First-principles data

[MACE-MPA-0 (machine-learned potential)] Mg2ZnCdO4 (space group #12): Hill-averaged shear modulus GH = 65.90 GPa, Young's modulus E in the Hill approximation = 171.2 GPa, VRH Poisson's ratio = 0.299, isotropic aggregate VP = 6.405 km/s, isotropic aggregate VS = 3.431 km/s, Debye temperature ΘD from the average sound velocity = 516.6 K
[SG4] NiCd8 (space group #139): density of states N(E) averaged over approximately EF ± 0.2 eV = 0.387 states/eV per atom
[PET-MAD-S 1.6+D3(BJ) (machine-learned potential)] Sr2MgH6 (space group #164), ε_[11-20] = +1%, uniaxial: atomic volume = 11.9 Å³ per atom
[HSE06+D3(BJ)] C12H12N2Te2 (space group #2), pressure: 4 GPa: conduction-band effective mass = 0.77 mₑ
[HSE] DyLuNi2Ga4 (space group Amm2) (remark: not the ground state): calculated VBM–CBM gap = 0.00 eV
[PET-OMat-S (machine-learned potential)] Mo3Rh (space group #223): lowest zone-center optical phonon frequency (negative if imaginary) = 113.1 1/cm
[HSE03] ordered ScAs0.5Sb0.5 (space group #166): density of states N(E) averaged over approximately EF ± 0.2 eV = 0.133 states/eV per atom
[GGA-PBEsol] Cs3RbI4 (space group Im-3m): lowest zone-center optical phonon frequency (negative if imaginary) = 24.98 1/cm, direction-averaged optical dielectric constant = 3.459, mean long-wavelength refractive index = 1.860, refractive index difference ne − no = 0.000
[r²SCAN] BaHfNb2O8 (space group #164): calculated VBM–CBM gap = 4.79 eV
[GGA-PBEsol] V3Rh2 (space group #15): E_form = -0.23 eV per atom
[optB88-vdW] Co3RuNi4Si4 (space group #2), under biaxial strain of +2% in the (100) plane: density of states N(E) averaged over approximately EF ± 0.4 eV = 0.819 states/eV per atom
[mBEEF] Cs6OSe2 (space group #164): conduction-band effective mass = 0.44 mₑ